Calculated properties

Crystal & Symmetry & System & Functional & Remark & Result & experiment \\
\hline
HgZnS2 (mercury zinc sulfide) & R3m, no. 160 & Sb_{Zn}, 1 in 7 & revTPSS & doubtful: it includes the strain energy of another functional's geometry & substitution energy 2.37 eV & - \\
HfZrNb2N4 (hafnium zirconium niobium nitride) & Pmm2, no. 25 & - & r2SCAN & - & volume per atom 11.2 A^3/atom & - \\
ilmenite LiNbO3 & - & (11-20) slab, 10.4 Å film & HSE06@PBE & - & computed band gap Eg 5.68 eV & bulk LiNbO3 (R3c): optical gap = 3.8 eV (single crystal, approximate, absorption edge at 330 nm) \\
SrRu2As2 (strontium ruthenium arsenide) & I4/mmm, no. 139 & (100) slab, 4.2 Å film & PBE & doubtful & average DOS within approximately ±0.2 eV of the Fermi level 0.691 states/eV per atom & - \\